{"compound": "Y2SbTe", "space_group": "P4/mmm, tetragonal", "system": "Ge substitutional on Sb, 1 in 8", "method": "DFT-r2SCAN", "density of states within about 0.4 eV of the Fermi level [states/eV per atom]": 0.334}